Relaxed structures from a DFT study of Ba on In's site in InAlP2 (P-4m2)

They can include metastable forms and reference structures, such as a clean host or a free molecule. Learned potentials proposed many of the starting structures, and made any amorphous part.

A periodic cell (Al12BaIn11P24, charge -1), relaxed in r2SCAN with forces of up to 0.23 eV/Å left:
48
Lattice="-4.0164 -8.0328 -5.6938 4.0164 -8.0328 5.6938 -8.0328 4.0164 5.6938" pbc="T T T"
Ba -4.081 -8.006 -5.322
Al -6.043 -5.926 -2.757
Al -1.939 -5.926 -2.721
P -6 -8.025 -1.583
P -1.973 -8.03 -1.583
P -1.934 -12.146 -1.505
P -6.072 -3.939 -1.468
P -1.943 -3.922 -1.471
In -8.003 -8.025 -0.019
In -3.982 -8.02 -0.044
In -8.097 -3.975 0.007
In -4.001 -3.996 -0.003
P -3.988 -10.032 1.483
P -0.018 -10.033 1.481
P -8.031 -6.021 1.547
P -4.009 -6.022 1.525
P -0.021 -6.03 1.483
P -8.039 -1.979 1.579
P -3.979 -1.989 1.551
P 0.045 -2.435 1.932
P 0.042 -13.588 1.959
Al -5.982 -10.056 2.781
Al -2.002 -10.045 2.81
Al -6.013 -6.03 2.824
Al -1.999 -6.026 2.82
Al -6 -2.001 2.831
Al -9.965 -6.112 2.948
Al -2.021 -2.094 2.934
P 1.902 -8.044 3.922
P -5.93 -12.058 3.979
P -6.003 -8.052 4.106
P -2.008 -8.04 4.101
P -6.017 -4.02 4.115
P -5.989 0.012 4.117
P -2.054 -4.087 4.213
In 0.037 -8.046 5.603
In -7.978 -8.054 5.696
In -3.996 -8.041 5.665
In -4.052 -4.052 5.73
In -8.019 -4.014 5.684
In 0.03 -4.039 5.671
In -7.967 0.028 5.701
P -4.012 -6.066 7.238
P 0.069 -6.058 7.204
P -4.008 -1.996 7.211
Al -6.059 -6.039 8.472
Al -1.949 -6.029 8.475
Al -6.056 -2.017 8.462

A periodic cell (Al12BaIn11P24, charge +1), relaxed in r2SCAN with forces of up to 0.13 eV/Å left:
48
Lattice="-4.0164 -8.0328 -5.6938 4.0164 -8.0328 5.6938 -8.0328 4.0164 5.6938" pbc="T T T"
Al -2.056 -5.954 -2.825
Al -6.021 -5.915 -2.832
Al -1.991 -10.201 -2.568
P -2.002 -8.038 -1.595
P -1.874 -12.228 -1.459
P -6.088 -7.875 -1.475
P -6.028 -3.937 -1.527
P -2.004 -3.942 -1.527
In -8.075 -3.897 -0.071
In -3.989 -7.974 -0.04
In -8.127 -7.908 0.018
In -4.024 -3.953 0.002
In -3.875 -12.076 0.084
In -0.098 -4.246 0.063
P 0.05 -10.132 1.499
P -3.935 -9.974 1.468
P 0.064 -6.224 1.53
P -4.032 -5.977 1.523
P -8.125 -1.914 1.526
P -4.181 -1.901 1.511
P -8.195 -5.92 1.566
P -0.014 -14.082 1.659
P -0.381 -2.809 2.381
Al -5.934 -9.964 2.739
Al -1.977 -6.113 2.742
Al -1.952 -10.019 2.803
Al -6.075 -5.985 2.782
Al -6.156 -1.862 2.827
Al -2.374 -1.757 2.942
P -5.935 -11.933 3.928
P -1.624 -3.968 3.851
P -6.017 -3.944 4.02
P 2.152 -8.072 4.118
P -6.003 -7.986 4.063
P -1.968 -8.028 4.105
P -6.135 0.147 4.182
In -3.994 -7.989 5.608
In 0.111 -7.985 5.562
In -7.991 -4.157 5.631
In -7.892 -8.193 5.741
In -4.125 -3.92 5.682
Ba -7.701 3.319 6.093
P -3.959 -5.971 7.136
P 0.038 -6.074 7.223
P -3.965 -1.925 7.174
Al -5.993 -5.965 8.487
Al -1.969 -5.915 8.46
Al -5.945 -2.119 8.537

A periodic cell (Al12BaIn11P24, charge +3), relaxed in r2SCAN with forces of up to 0.19 eV/Å left:
48
Lattice="-4.0164 -8.0328 -5.6938 4.0164 -8.0328 5.6938 -8.0328 4.0164 5.6938" pbc="T T T"
P -4.017 -6.786 -3.994
Al -2.051 -9.868 -2.762
Al -6.024 -6.163 -2.771
Al -1.99 -6.158 -2.792
P -2.116 -12.032 -1.649
P -5.996 -4.066 -1.588
P -2.152 -4.038 -1.62
P -1.965 -7.999 -1.379
P -6.129 -8.019 -1.349
In -4.028 -7.953 0.036
In 0.035 -8.046 0.077
In -4.055 -4.016 0.093
In -8.061 -8.016 0.224
In -7.843 -4.041 0.238
P -0.091 -10.211 1.464
P -3.918 -10.016 1.457
P -0.126 -5.891 1.478
P -4.084 -6.009 1.633
P -4.029 -1.998 1.611
P -8.042 -6.017 1.732
P -7.987 -1.988 1.663
P -0.044 -1.184 1.703
Al 1.864 -5.923 2.7
Al -5.813 -9.953 2.789
Al -2.025 -10.061 2.859
Al -2.071 -5.972 2.878
Al -2.04 -1.855 2.939
Al -6.03 -6.014 2.997
Al -5.998 -2.006 2.971
P 1.341 -8.066 3.651
P -5.269 -12.058 3.867
P -2.081 -8.024 4.12
P -1.992 -3.948 4.123
P -5.984 -8.086 4.234
P -5.957 0.052 4.237
P -5.983 -4.004 4.271
In -8.127 -8.156 5.545
In -8.119 0.009 5.497
In -0.101 -8.106 5.717
In -3.939 -3.993 5.743
In -0.02 -4.019 5.677
In -3.985 -8.051 5.788
P 0.136 -6.074 7.138
P -3.932 -6.004 7.343
P -3.966 -2.06 7.407
Al -6.128 -6.163 8.363
Al -1.778 -6.122 8.468
Ba -3.997 -4.045 10.146

A periodic cell (Al12BaIn11P24, atomic moments summing to 0.5 μB), relaxed in r2SCAN:
48
Lattice="-4.0164 -8.0328 -5.6938 4.0164 -8.0328 5.6938 -8.0328 4.0164 5.6938" pbc="T T T"
Ba -4.023 -8.01 -5.043
Al -6.098 -5.912 -2.763
P -5.98 -8.028 -1.619
P -2.004 -8.037 -1.637
P -1.962 -12.145 -1.52
P -6.061 -3.934 -1.477
P -1.973 -3.917 -1.495
In -3.993 -12.069 0.002
In -3.984 -8.032 -0.042
In -8.12 -3.98 -0.026
In -4.006 -3.997 0.009
P -3.998 -10.03 1.503
P 0.002 -10.011 1.506
P 0.004 -6.057 1.497
P -8.022 -6.026 1.511
P -3.999 -6.03 1.515
P -3.994 -1.983 1.534
P -8.042 -1.982 1.551
P 0.014 -13.463 1.936
P 0.025 -2.569 1.908
Al -6.003 -10.083 2.804
Al -2.002 -10.029 2.813
Al -6.008 -6.029 2.803
Al -1.993 -6.043 2.816
Al -6.009 -2.007 2.813
Al -9.945 -6.136 2.916
Al -2.063 -2.112 2.926
Al -9.96 -1.892 2.944
P -6.052 -12.05 4.072
P -5.982 -8.048 4.079
P -1.998 -8.038 4.117
P 2.063 -8.029 4.067
P -6.018 -4.023 4.095
P -5.979 0.009 4.086
P -2.037 -4.095 4.2
In -7.967 -7.978 5.619
In 0.069 -8.035 5.593
In -8.025 -4.021 5.644
In -7.965 -0.052 5.623
In -3.996 -8.022 5.667
In -4.054 -4.053 5.713
In -3.986 -0.009 5.652
P 0.027 -6.059 7.214
P -4.016 -6.049 7.241
P -4.002 -2.006 7.199
Al -6.026 -5.975 8.514
Al -1.983 -5.99 8.506
Al -6.016 -2.061 8.492

A periodic cell (Al12BaIn11P24, charge +2, atomic moments summing to 0.5 μB), relaxed in r2SCAN with forces of up to 0.11 eV/Å left:
48
Lattice="-4.0164 -8.0328 -5.6938 4.0164 -8.0328 5.6938 -8.0328 4.0164 5.6938" pbc="T T T"
Al -2.092 -5.971 -2.808
Al -6.023 -5.93 -2.833
Al -2.004 -10.204 -2.55
P -2.013 -8.049 -1.577
P -1.872 -12.232 -1.451
P -6.096 -7.873 -1.469
P -2.025 -3.957 -1.524
P -6.03 -3.94 -1.536
In -4.005 -7.971 -0.029
In -8.127 -7.917 0.018
In -4.027 -3.954 0.025
In -3.886 -12.066 0.056
In -0.127 -4.26 0.072
In -7.971 -3.903 0.056
P 0.039 -10.133 1.517
P -3.941 -9.988 1.481
P 0.058 -6.232 1.541
P -4.043 -5.982 1.537
P -4.192 -1.895 1.514
P -0.027 -14.138 1.638
P -8.198 -5.951 1.589
P -8.141 -1.895 1.559
P -0.368 -2.787 2.348
Al -5.963 -9.892 2.71
Al -1.979 -6.101 2.743
Al -1.957 -10.003 2.816
Al -6.072 -5.994 2.803
Al -6.157 -1.873 2.843
Al -2.371 -1.738 2.925
P -5.673 -11.962 3.796
P -1.616 -3.934 3.818
P -6.026 -3.952 4.032
P 2.197 -8.078 4.138
P -6.018 -7.986 4.098
P -1.956 -8.014 4.112
P -6.151 0.128 4.205
In -3.984 -8.003 5.602
In 0.132 -7.992 5.565
In -8.001 -4.163 5.642
In -4.14 -3.926 5.689
In -7.912 -8.198 5.775
Ba -7.563 3.297 6.028
P -3.994 -5.986 7.135
P 0.035 -6.053 7.217
P -3.988 -1.932 7.183
Al -2 -6.03 8.406
Al -6.012 -5.974 8.51
Al -5.962 -2.123 8.552

A periodic cell (Al12BaIn11P24, charge +1), relaxed in r2SCAN with forces of up to 0.17 eV/Å left:
48
Lattice="-4.0164 -8.0328 -5.6938 4.0164 -8.0328 5.6938 -8.0328 4.0164 5.6938" pbc="T T T"
Al -5.919 -6.003 -2.854
P -5.925 -8.056 -1.634
P -1.939 -7.975 -1.581
P -6.018 -4.019 -1.559
P -1.945 -3.893 -1.552
P -1.921 -11.979 -1.519
In -7.888 -7.97 -0.064
In -3.949 -8.041 -0.05
In -8.056 -3.98 -0.028
In -3.996 -4.008 -0.048
P -0.058 -10.174 1.424
P -3.966 -10.048 1.469
P -7.949 -5.996 1.513
P -3.96 -6.021 1.48
P -3.905 -1.973 1.457
P -7.965 -1.988 1.553
P 0.127 -14.066 1.657
P 0.126 -2.313 1.745
P 0.128 -6.476 1.858
Al -5.91 -10.057 2.816
Al -2.014 -10.103 2.793
Al -5.953 -6.023 2.802
Al -5.925 -2.004 2.774
Al -2.058 -6.084 2.885
Al -9.894 -5.993 2.868
Al -1.944 -2.095 2.864
Al -9.936 -1.929 2.87
P 1.245 -7.741 3.353
P -5.987 -12.036 4.081
P -2.189 -8.1 4.1
P -6.012 -8.034 4.086
P -2.005 -4.082 4.142
P -5.947 -4.008 4.084
P -5.881 -0.004 4.069
Ba 3.336 -8.185 5.474
In -0.235 -7.98 5.613
In -7.969 -4.158 5.586
In 0.029 -4.022 5.638
In -7.875 0.148 5.559
In -7.961 -8.208 5.68
In -4.108 -8.025 5.728
In -3.997 -4.016 5.687
P -3.858 -1.955 7.146
P 0.098 -6.028 7.181
P -3.985 -5.991 7.252
Al -6.104 -6.019 8.308
Al -5.793 -1.689 8.393
Al -1.908 -5.967 8.501

A periodic cell (Al12BaIn11P24, atomic moments summing to 0.5 μB), relaxed in r2SCAN with forces of up to 0.19 eV/Å left:
48
Lattice="-4.0164 -8.0328 -5.6938 4.0164 -8.0328 5.6938 -8.0328 4.0164 5.6938" pbc="T T T"
Al -6.015 -5.961 -2.726
P -5.986 -8.039 -1.555
P -1.975 -12.157 -1.545
P -1.956 -8.066 -1.54
P -6.074 -3.965 -1.467
P -1.934 -3.965 -1.478
In -7.991 -8.049 -0.004
In -3.973 -8.041 -0.015
In -8.119 -4.024 0.034
In -4 -4.017 -0.006
P -3.991 -10.065 1.505
P -0.021 -10.041 1.494
P -4.007 -6.036 1.531
P -0.046 -5.956 1.457
P -8.014 -6.055 1.561
P -7.997 -2.016 1.581
P -3.956 -2.018 1.557
P 0.082 -2.05 1.695
P 0.093 -13.647 1.936
Al -5.979 -10.115 2.812
Al -2.014 -10.07 2.828
Al -6.006 -6.058 2.832
Al -2.005 -6.018 2.819
Al -5.974 -2.032 2.849
Al -9.98 -6.092 2.904
Al -1.938 -2.053 2.882
Al -9.906 -1.98 2.984
P 1.498 -8.107 3.668
P -5.983 -12.106 4.055
P -6.024 -8.089 4.107
P -2.09 -8.044 4.089
P -5.995 -4.05 4.128
P -5.97 -0.018 4.124
P -2.001 -4.056 4.159
In -4.049 -8.074 5.686
In -0.13 -8.088 5.657
In -8.004 -8.017 5.672
Ba 3.526 -7.671 5.693
In -4.008 -4.054 5.694
In 0.022 -4.053 5.679
In -7.993 -3.988 5.69
In -7.952 0.136 5.708
P -3.967 -6.068 7.222
P 0.101 -6.075 7.206
P -3.998 -2.038 7.225
Al -6.016 -6.157 8.416
Al -6.077 -1.99 8.384
Al -1.925 -6.059 8.504

A periodic cell (Al12BaIn11P24, atomic moments summing to 0.5 μB), relaxed in r2SCAN:
48
Lattice="-4.0164 -8.0328 -5.6938 4.0164 -8.0328 5.6938 -8.0328 4.0164 5.6938" pbc="T T T"
Al -6.012 -5.99 -2.861
Al -2.039 -5.96 -2.828
Al -1.963 -10.112 -2.7
P -6.058 -7.994 -1.554
P -2.006 -8.01 -1.588
P -5.982 -3.982 -1.566
P -1.978 -12.133 -1.504
P -1.996 -3.959 -1.527
In -4.009 -7.963 -0.057
In -0.02 -8.091 -0.004
In -8.066 -7.982 -0.015
In -0.03 -4.146 0.018
In -4.002 -3.973 0.011
In -7.968 -3.922 -0.047
P -0.01 -10.101 1.501
P -3.979 -9.965 1.452
P -8.109 -5.956 1.516
P -4.054 -5.989 1.538
P -8.08 -1.943 1.535
P 0.006 -14.06 1.629
P -0.036 -6.104 1.558
P -4.064 -1.957 1.551
P -0.076 -2.552 2.039
Al -5.995 -9.907 2.706
Al -2.004 -10.025 2.801
Al 1.968 -10.009 2.817
Al 1.994 -6.064 2.834
Al -6.075 -5.958 2.82
Al -6.079 -1.934 2.833
Al -2.054 -6.034 2.851
Al -2.165 -2.028 2.973
P -5.669 -11.944 3.761
P -6.056 -7.974 4.093
P -2.018 -8.043 4.122
P 2.018 -8.042 4.06
P -6.069 -3.956 4.114
P -6.067 0.096 4.138
P -2.081 -4.061 4.204
In -4.036 -7.994 5.641
In 0.058 -8.031 5.604
In -8.007 -8.146 5.723
In -4.094 -4.009 5.718
In -0.01 -4.005 5.69
Ba -7.622 3.504 5.764
P 0.047 -6.051 7.176
P -4.043 -6.019 7.233
P -4.047 -1.959 7.204
Al -1.962 -5.994 8.403

A periodic cell (Al12BaIn11P24, charge -1), relaxed in r2SCAN with forces of up to 0.24 eV/Å left:
48
Lattice="-4.0164 -8.0328 -5.6938 4.0164 -8.0328 5.6938 -8.0328 4.0164 5.6938" pbc="T T T"
Ba -4.013 -7.809 -5.409
Al -1.992 -10.137 -2.759
Al -6.093 -5.958 -2.763
Al -1.976 -5.935 -2.728
P -6.038 -8.047 -1.581
P -2.004 -8.037 -1.593
P -1.982 -12.165 -1.529
P -6.101 -3.967 -1.471
P -1.961 -3.945 -1.467
In -4.01 -8.036 -0.056
In -0.017 -8.002 -0.02
In -8.114 -4.01 0.006
In -4.028 -4.018 -0.011
P -4.003 -10.05 1.467
P -0.039 -10.007 1.473
P -4.043 -6.047 1.522
P -0.049 -6.009 1.488
P -8.073 -6.05 1.55
P -8.086 -2.005 1.563
P -4.026 -2.021 1.551
P 0.006 -2.27 1.823
P -0.01 -13.461 2.023
Al -5.997 -10.099 2.757
Al -2.024 -10.07 2.805
Al -6.05 -6.062 2.821
Al 1.95 -6.075 2.766
Al -2.032 -6.049 2.815
Al -6.046 -2.031 2.823
Al -2.044 -2.095 2.904
P -5.897 -12.111 3.923
P 1.893 -8.085 3.926
P -6.039 -8.098 4.093
P -2.031 -8.064 4.096
P -6.047 -4.045 4.107
P -6.022 -0.021 4.113
P -2.069 -4.093 4.182
In -4.028 -8.07 5.648
In 0.024 -8.097 5.593
In -8.023 -8.009 5.676
In -4.07 -4.075 5.707
In -0.005 -4.066 5.669
In -4.021 -0.018 5.673
In -7.993 0.058 5.714
P -4.033 -6.094 7.217
P 0.041 -6.102 7.174
P -4.035 -2.031 7.205
Al -1.971 -6.084 8.448
Al -6.074 -6.073 8.464

A periodic cell (Al12BaIn11P24, charge -1), relaxed in r2SCAN with forces of up to 0.17 eV/Å left:
48
Lattice="-4.0164 -8.0328 -5.6938 4.0164 -8.0328 5.6938 -8.0328 4.0164 5.6938" pbc="T T T"
Al -6.019 -5.959 -2.77
Al -1.95 -10.111 -2.74
Al -1.943 -5.948 -2.732
P -6.011 -8.026 -1.553
P -1.964 -8.028 -1.559
P -1.96 -12.144 -1.515
P -6.036 -3.964 -1.484
P -1.95 -3.93 -1.484
In -8.006 -8.024 0.004
In -3.979 -8.009 -0.036
In 0.012 -8.048 0.016
In -8.051 -3.985 0.021
In -3.991 -3.997 0.007
Ba -0.087 -0.018 0.113
P -0.033 -10.079 1.478
P -3.979 -10.023 1.481
P -4.021 -6.017 1.543
P -0.049 -6.016 1.477
P -8.037 -6.019 1.566
P -8.028 -1.985 1.586
P -3.98 -1.993 1.565
P 0.052 -13.763 1.871
P 0.038 -2.341 1.887
Al -2.005 -10.051 2.824
Al -5.969 -10.043 2.775
Al -6.024 -6.029 2.846
Al -2.014 -6.025 2.837
Al -2.011 -2.08 2.937
Al -5.998 -2 2.851
P 1.744 -8.047 3.839
P -5.813 -12.054 3.932
P -6.027 -8.057 4.118
P -2.047 -8.043 4.112
P -6.018 -4.018 4.139
P -5.991 0.019 4.133
P -2.056 -4.076 4.215
In -0.009 -8.059 5.619
In -8.012 -8.097 5.708
In -4.028 -8.044 5.677
In -4.049 -4.045 5.744
In 0.018 -4.039 5.681
In -7.983 0.034 5.713
P 0.078 -6.071 7.197
P -4.017 -1.998 7.237
P -4.012 -6.063 7.253
Al -6.077 -6.056 8.459
Al -1.931 -6.038 8.472
Al -6.086 -2.003 8.45

A periodic cell (Al24BaIn23P48, charge -1), relaxed in r2SCAN:
96
Lattice="0 8.0328 11.3876 8.0328 -12.0491 0 8.0328 12.0491 0" pbc="T T T"
In 8.04 -7.95 0.011
In 4.009 -4.014 0.016
In 8.033 -3.973 0.025
In 12.057 -4.015 0.012
In 8.023 0.005 0.015
In 4.012 4.017 0.008
In 8.031 3.978 0.002
In 12.056 4.017 0.006
In 8.037 7.958 0.024
Ba 7.977 12.065 0.292
P 12.069 2.001 1.547
P 8.032 -5.956 1.571
P 3.999 -1.999 1.557
P 8.032 -1.984 1.578
P 12.064 -2 1.554
P 4.003 2.009 1.555
P 8.034 1.993 1.564
P 4.015 6.024 1.562
P 8.028 5.954 1.563
P 12.048 6.023 1.562
P 8.043 -9.588 1.883
P 8.034 9.616 1.879
Al 6.016 2 2.842
Al 10.051 1.995 2.837
Al 6.018 -6.005 2.87
Al 10.043 -6.001 2.871
Al 6.008 -2 2.856
Al 10.054 -2 2.857
Al 2.04 2.108 2.933
Al 14.035 2.108 2.924
Al 6.02 6.004 2.865
Al 10.037 6.002 2.861
Al 5.996 9.947 2.935
Al 10.067 9.953 2.938
P 1.991 0.013 4.109
P 6.017 0.007 4.146
P 10.053 0.007 4.148
P 14.079 0.008 4.1
P 6.036 3.993 4.147
P 10.026 3.988 4.14
P 6.02 -4 4.163
P 10.045 -3.998 4.167
P 2.076 4.088 4.234
P 13.998 4.079 4.232
P 5.96 7.961 4.235
P 10.102 7.961 4.228
In 8.036 -8.017 5.696
In 8.03 -4.014 5.711
In 3.987 0.028 5.667
In 8.034 0.005 5.689
In 12.085 0.021 5.668
In 4.075 4.027 5.746
In 8.033 4.011 5.705
In 11.987 4.019 5.734
In 8.033 8.015 5.696
In 8.034 12.056 5.683
In 3.977 8.004 5.778
In 12.085 8.007 5.77
P 8.028 -1.992 7.238
P 8.029 10.041 7.231
P 4.036 10.084 7.221
P 12.015 10.086 7.21
P 8.033 14.06 7.244
P 8.028 -6.027 7.256
P 4.02 2 7.264
P 8.033 2.006 7.258
P 12.046 1.999 7.26
P 4.038 5.991 7.296
P 8.026 6.014 7.264
P 12.01 5.988 7.277
Al 5.984 -1.996 8.494
Al 10.063 -1.999 8.505
Al 2.017 6.024 8.537
Al 14.028 6.011 8.522
Al 6.024 10.042 8.537
Al 10.03 10.048 8.535
Al 6.026 14.057 8.549
Al 6.025 2.002 8.559
Al 10.041 2.005 8.557
Al 6.032 6.031 8.579
Al 10.022 6.028 8.571
Al 10.037 14.059 8.551
P 13.902 8.039 9.639
P 2.108 8.047 9.682
P 6.034 -0.008 9.844
P 10.04 -0.003 9.84
P 2.002 4.016 9.85
P 14.069 4.01 9.849
P 10.009 8.046 9.845
P 6.023 12.044 9.84
P 10.041 12.047 9.844
P 6.027 4.014 9.858
P 10.038 4.015 9.858
P 6.029 8.046 9.855
In 12.053 8.034 11.341
In 3.982 8.039 11.355

A periodic cell (Al24BaIn23P48, charge +1), relaxed in r2SCAN:
96
Lattice="0 8.0328 11.3876 8.0328 -12.0491 0 8.0328 12.0491 0" pbc="T T T"
In 8.012 -8.074 -0.001
In 3.983 -4.053 0.03
In 7.994 -4.052 0.018
In 12.019 -4.06 0.014
In 8.032 -0.07 -0.001
In 7.975 7.748 0.045
Ba 8.218 11.406 0.426
P 11.886 -1.989 1.492
P 3.959 1.955 1.546
P 12.021 1.987 1.541
P 8.105 5.774 1.549
P 4.028 5.976 1.548
P 7.987 -9.988 1.604
P 8.037 -6.053 1.552
P 3.831 -2.038 1.57
P 7.915 -2.05 1.567
P 8.002 1.915 1.551
P 12.061 5.982 1.552
P 7.678 9.172 2.341
Al 10.043 -6.091 2.836
Al 9.924 -2.007 2.839
Al 1.935 2.013 2.847
Al 5.978 1.96 2.82
Al 10.014 1.957 2.829
Al 14.033 2.093 2.828
Al 6.071 5.883 2.758
Al 6.032 -6.041 2.853
Al 5.894 -2.021 2.856
Al 10.094 5.904 2.881
Al 5.653 10.194 2.951
Al 10.015 9.837 3.124
P 6.44 8.056 3.83
P 6.033 -4.03 4.136
P 10.057 -4.048 4.1
P 5.94 -0.017 4.142
P 9.971 -0.024 4.147
P 6.032 3.959 4.132
P 9.955 11.999 4.133
P 13.995 0.104 4.168
P 10.044 3.925 4.169
P 2.007 3.988 4.168
P 14.017 4.039 4.179
P 10.15 7.833 4.302
In 8.031 -4.036 5.7
In 3.941 -0.015 5.701
In 7.954 -0.018 5.689
In 11.977 0.083 5.684
In 4.026 3.954 5.659
In 8.029 3.956 5.696
In 12.034 4.004 5.73
In 16.043 3.993 5.69
In 7.978 12.023 5.716
In 8.123 7.96 5.806
In 12.165 7.966 5.811
In 3.778 8.046 5.876
P 8.031 -6.056 7.235
P 8.021 -2.02 7.223
P 4.068 5.947 7.203
P 12.049 10.033 7.241
P 4.054 10.122 7.211
P 3.968 1.998 7.257
P 7.991 1.974 7.257
P 12.012 2.015 7.295
P 8.022 5.943 7.277
P 12.059 5.96 7.314
P 8.018 10.017 7.253
P 7.993 14.041 7.253
Al 10.037 -1.985 8.494
Al 2.025 6.034 8.493
Al 10.047 10.017 8.526
Al 6.02 -2.038 8.55
Al 5.984 1.978 8.553
Al 9.994 1.999 8.565
Al 6.027 5.985 8.571
Al 10.04 6 8.571
Al 14.066 6.049 8.575
Al 6.024 10.002 8.558
Al 6 14.034 8.563
Al 9.993 14.057 8.557
P 2.087 8.054 9.647
P 6.011 -0.024 9.834
P 10.025 -0.012 9.831
P 6.023 7.99 9.848
P 10.021 8.019 9.828
P 14.108 8.037 9.816
P 6.008 12.01 9.837
P 10.05 12.024 9.809
P 1.959 4.041 9.88
P 5.981 3.983 9.858
P 10.005 4 9.867
P 14.044 4.007 9.873
In 3.969 8.011 11.331
In 12.082 8.066 11.303
In 8.046 11.873 11.322
In 3.991 11.992 11.382
In 12.045 12.016 11.377

A periodic cell (Al24BaIn23P48, atomic moments summing to 0.5 μB), relaxed in r2SCAN:
96
Lattice="0 8.0328 11.3876 8.0328 -12.0491 0 8.0328 12.0491 0" pbc="T T T"
In 4.011 -4.018 0.013
In 8.038 -3.962 0.003
In 12.056 -4.019 0.009
In 8.029 0.008 0.007
In 4.017 4.017 0.007
In 12.051 4.02 0.003
Ba 8.01 12.073 0.666
P 4.009 -1.995 1.546
P 12.061 -1.998 1.543
P 4.013 2 1.548
P 12.058 2.006 1.546
P 8.036 -5.944 1.563
P 8.033 -1.981 1.566
P 8.032 1.988 1.566
P 8.03 5.929 1.557
P 4.023 6.021 1.554
P 12.049 6.021 1.557
P 8.034 -9.428 1.921
P 8.032 9.463 1.899
Al 10.05 -2.001 2.846
Al 10.044 2.003 2.845
Al 6.018 -5.997 2.859
Al 10.051 -5.996 2.856
Al 6.017 -2 2.85
Al 6.021 2.004 2.85
Al 2.08 2.122 2.943
Al 13.985 2.122 2.944
Al 6.021 5.998 2.859
Al 10.041 6 2.854
Al 5.959 9.931 2.94
Al 10.104 9.936 2.937
P 1.983 0.007 4.093
P 6.023 0.004 4.142
P 10.048 0.004 4.135
P 14.096 0.003 4.086
P 10.041 4 4.149
P 6.022 -4 4.157
P 10.051 -4 4.153
P 6.024 3.999 4.158
P 2.063 4.098 4.235
P 14.01 4.094 4.237
P 5.976 7.955 4.236
P 10.091 7.956 4.234
In 8.037 -4.006 5.7
In 4.005 0.003 5.668
In 8.038 -0.001 5.689
In 12.068 0 5.663
In 0.004 4.041 5.724
In 8.035 4.01 5.703
In 8.034 8.015 5.721
In 8.038 12.051 5.696
In 4.068 4.047 5.761
In 11.995 4.041 5.754
In 3.973 8.006 5.771
In 12.093 8.005 5.765
P 8.031 -1.992 7.236
P 4.024 1.993 7.24
P 8.034 2.002 7.249
P 12.055 1.991 7.236
P 8.028 10.044 7.242
P 4.026 10.07 7.233
P 12.04 10.067 7.227
P 8.033 14.056 7.244
P 8.028 -6.013 7.255
P 4.021 6.013 7.314
P 8.03 6.009 7.266
P 12.037 6.013 7.302
Al 6.013 -2.031 8.528
Al 10.047 -2.027 8.528
Al 6.025 2.006 8.546
Al 10.049 2.01 8.535
Al 6.019 10.038 8.541
Al 10.041 10.04 8.532
Al 6.022 14.052 8.541
Al 10.048 14.053 8.533
Al 6.03 6.031 8.574
Al 10.029 6.034 8.569
Al 14.056 6.048 8.561
Al 1.998 6.056 8.563
P 6.014 -0.005 9.827
P 10.059 0.001 9.819
P 2.019 4.013 9.826
P 10.045 4.015 9.845
P 14.053 4.008 9.834
P 10.029 8.046 9.849
P 14.077 8.041 9.781
P 1.974 8.051 9.79
P 6.022 12.043 9.838
P 10.047 12.045 9.83
P 6.023 4.014 9.853
P 6.032 8.042 9.853
In 8.039 0.143 11.315
In 3.971 8.039 11.327
In 12.087 8.039 11.326
In 8.037 15.919 11.331
In 8.037 11.99 11.376

A periodic cell (Al24BaIn23P48, charge +2, atomic moments summing to 0.5 μB), relaxed in r2SCAN:
96
Lattice="0 8.0328 11.3876 8.0328 -12.0491 0 8.0328 12.0491 0" pbc="T T T"
In 8.011 -8.12 0.021
In 3.982 -4.061 0.025
In 7.992 -4.069 0.016
In 12.01 -4.052 0.009
In 8.056 -0.068 0.007
In 7.943 7.739 0.045
In 4.091 -0.009 0.056
Ba 8.425 11.329 0.282
P 8.036 -6.077 1.544
P 11.88 -1.985 1.484
P 12.027 1.983 1.54
P 8.103 5.777 1.548
P 4.027 5.985 1.544
P 7.992 -10.089 1.573
P 3.84 -2.052 1.58
P 7.914 -2.059 1.555
P 8.006 1.918 1.556
P 3.962 1.995 1.573
P 12.064 5.981 1.551
P 7.683 9.224 2.308
Al 10.041 -6.097 2.824
Al 6.035 -6.043 2.848
Al 9.921 -1.996 2.826
Al 5.993 1.973 2.839
Al 10.021 1.959 2.831
Al 14.042 2.078 2.821
Al 6.071 5.901 2.753
Al 5.914 -2.021 2.867
Al 1.919 1.999 2.856
Al 10.094 5.906 2.875
Al 5.656 10.245 2.919
Al 10.018 9.851 3.134
P 6.442 8.092 3.803
P 6.036 -4.033 4.137
P 10.055 -4.044 4.072
P 5.948 -0.014 4.147
P 9.972 -0.024 4.147
P 6.037 3.979 4.138
P 9.97 11.999 4.149
P 13.992 0.115 4.186
P 10.044 3.929 4.168
P 1.997 3.984 4.16
P 14.023 4.033 4.165
P 10.15 7.837 4.288
In 4.02 3.93 5.647
In 8.045 -4.033 5.68
In 3.957 -0.024 5.716
In 7.96 -0.008 5.688
In 11.969 0.096 5.682
In 8.034 3.962 5.699
In 12.039 3.994 5.722
In 16.036 3.989 5.684
In 7.985 12.028 5.718
In 8.122 7.967 5.784
In 12.161 7.962 5.802
In 3.813 8.06 5.797
P 8.015 -6.046 7.224
P 8.019 -2.025 7.217
P 4.074 5.962 7.18
P 8.028 10.013 7.249
P 4.07 10.107 7.193
P 3.966 1.993 7.269
P 7.987 1.978 7.258
P 12.003 2.015 7.299
P 8.018 5.954 7.271
P 12.054 5.954 7.304
P 12.061 10.018 7.25
P 7.991 14.046 7.253
Al 10.041 -1.907 8.437
Al 2.014 5.939 8.424
Al 10.053 10.018 8.529
Al 6.025 -2.055 8.565
Al 5.984 1.972 8.556
Al 9.984 2.004 8.566
Al 6.027 5.975 8.567
Al 10.036 6.003 8.567
Al 14.05 6.044 8.578
Al 6.039 10.02 8.552
Al 5.995 14.035 8.556
Al 9.985 14.051 8.557
P 2.385 8.049 9.496
P 6.026 -0.033 9.835
P 10.023 -0.008 9.844
P 6.041 7.996 9.831
P 10.037 8.021 9.826
P 14.15 8.019 9.841
P 6.013 12.015 9.836
P 10.056 12.025 9.811
P 5.978 3.982 9.856
P 9.999 4.003 9.861
P 14.033 4.002 9.866
P 9.977 16.085 9.892
In 12.102 8.064 11.306
In 8.051 11.873 11.325
In 4.003 12.01 11.376
In 12.053 12.014 11.378
